Calculated properties

We ran r2SCAN+rVV10 on Au3Ba8Cu in R-3m and found that its magnetic moment is 0.06 μ_B/atom.
When Cu5Pd4Rh in P4/mmm is calculated with DFT (r2SCAN), the unscreened plasma frequency is 5.25 eV, the rms band velocity at the Fermi level is 4.94 ×10⁵ m/s, the ρ0 × λ is 11.3 ×10⁻¹⁶ Ω m², the lowest plasma frequency ωp is 5.06 eV, the maximum plasma frequency is 5.34 eV and the resistivity scaling figure of merit ρλ for the best axis is 10.7 ×10⁻¹⁶ Ω m².
When CuO8W2Yb in P2/c is calculated with hybrid DFT (HSE06), the calculated minimum vertical gap between the valence and conduction bands is 1.26 eV.
When Al3Rh2Y2 in C2/m is calculated with DFT (r2SCAN), the DOS at EF is 0.46 per eV per atom.
When O7Ru2Y2 in Fd-3m is calculated with DFT (r2SCAN), the B/G is 2.16, the longitudinal speed of sound is 7.34 km s⁻¹, the S-wave velocity VS is 3.93 km s⁻¹, the mean acoustic wave velocity is 4.39 km s⁻¹, the TD is 573 K and the minimal lattice thermal conductivity (k_min) is 1.6 W/m-K.
We ran DFT (r2SCAN) on Ag2As3Se6 in C2/m and found that its calculated band gap Eg is 0.00 eV.
We ran r2SCAN+rVV10 on KGaSnS4 in P-1 and found that its potassium 3p occupation number per atom is 6.0, its normalized first moment of the occupied K 3p projected density of states about the VBM is -12.73 eV, its gallium 4s occupation number per atom is 0.9, its normalized first moment of the occupied Ga 4s projected density of states about the VBM is -7.05 eV, its gallium 4p occupation number per atom is 1.7 and its tin 5s occupation number per atom is 1.2.
We ran DFT (r2SCAN) on Au4Ca7Sr3 in C2/m and found that its ρλ product along the least favorable axis is 41.3 ×10⁻¹⁶ Ω m².
When Hf3V8Mo in P3m1 is calculated with DFT (r2SCAN), the unscreened plasma frequency is 2.43 eV, the rms band velocity at the Fermi level is 1.48 ×10⁵ m/s, the ρ0 × λ is 13.5 ×10⁻¹⁶ Ω m², the lowest plasma frequency ωp is 2.25 eV, the maximum plasma frequency is 2.51 eV and the resistivity scaling figure of merit ρλ for the best axis is 12.6 ×10⁻¹⁶ Ω m².
When Cr3V in Cmcm is calculated with DFT (r2SCAN), the V 3d partial density of states at the Fermi level per eV per V atom is 0.87 and the Cr 3d partial density of states at the Fermi level per eV per Cr atom is 0.30.
When C10H14INO3 in P-1 is calculated with r2SCAN+rVV10, the B/G is 2.31, the longitudinal speed of sound is 3.11 km s⁻¹, the S-wave velocity VS is 1.63 km s⁻¹, the mean acoustic wave velocity is 1.82 km s⁻¹, the TD is 256 K and the minimal lattice thermal conductivity (k_min) is 0.79 W/m-K.
When In3Nb12Ta in Pmmm is calculated with DFT (r2SCAN), the mean Ta Bader volume is 19.9 Å³, the mean Nb Bader volume is 17.9 Å³ and the mean In Bader volume is 21.1 Å³.